Calculated properties

We ran DFT (PBEsol) on Fe12Ga2SiGe (I4/mmm) (spins ferromagnetic) and found that its density of states within about 0.4 eV of the Fermi level is 0.940 states/eV per atom, its spin polarisation near the Fermi level is -10.22 % and its largest spin moment on one atom is 2.494 μB. When Sr4Sb2Se (I4/mmm) is calculated with SCAN, the volume is 39.0 Å³ per atom. When Ga2SSeTe (Pm) is calculated with HSE06+D3(BJ) (remark: doubtful), the hole mass (harmonic mean over directions) is 0.445 m_e. When RbHgTlCl6 (P312) is calculated with HSE06 hybrid DFT, the volume is 33.3 Å³ per atom. When CaZn (Cmcm) (+1.2% shear strain between [100] and [010]) is calculated with PET-OMat-S (machine-learned potential), the energy relative to the unstrained cell is 0.213 meV/atom and the shear stress is 0.213 GPa. When SO2Cl2 (Fdd2) (at 2 GPa) is calculated with r2SCAN+rVV10, the mean electron effective mass is 1.58 electron masses. When beta-KrF2 (P4_2/mnm) is calculated with PET-MAD-S 1.6 (machine-learned potential) (remark: doubtful: it includes the strain energy of another functional's geometry), the formation energy is -0.06 eV per atom. Measurements on KrF2 (solid) find a formation enthalpy of 18.8 kJ/mol (298 K). We ran PET-MAD-S 1.6 (machine-learned potential) on SrAgIn (P-62m) and found that its elastic constant C44 is 27.75 GPa, its Poisson's ratio (Hill average) is 0.281, its longitudinal speed of sound in a polycrystal is 3.208 km/s, its transverse speed of sound in a polycrystal is 1.770 km/s and its elastic Debye temperature is 195.3 K. We ran PET-OMat-S+D3(BJ) (machine-learned potential) on Ti2Zr2S7Se (P3m1) and found that its bulk modulus is 42 GPa. We ran TPSS on P2O5 (P6_3/mmc) and found that its mean electron effective mass is 0.59 electron masses. We ran MACE-MPA-0 (machine-learned potential) on InZrN2 (Imma) and found that its formation energy is -0.55 eV per atom. When BaGa2Te4 (Cccm) is calculated with AM05, the volume is 35.2 Å³ per atom. We ran DFT (PBEsol) on Sr2Au2PAs (P-6m2) (-1.2% uniaxial strain along [11-20]) and found that its volume is 23.2 Å³ per atom. We ran SevenNet-l3i5+D3(BJ) (machine-learned potential) on Ag2N2C2SO (Pm) and found that its formation energy is 0.01 eV per atom. When Ru4Pd4Ni (I4/mmm) is calculated with TASK, the density of states within about 0.2 eV of the Fermi level is 1.380 states/eV per atom. When YPt2Pb (P6_3/mmc) is calculated with PET-OMat-S (machine-learned potential), the shear modulus (Hill average) is 28.03 GPa, the Young's modulus (Hill average) is 77.37 GPa, the elastic constant C11 is 151.3 GPa, the elastic constant C12 is 115.9 GPa, the elastic constant C13 is 74.57 GPa and the elastic constant C33 is 145.1 GPa.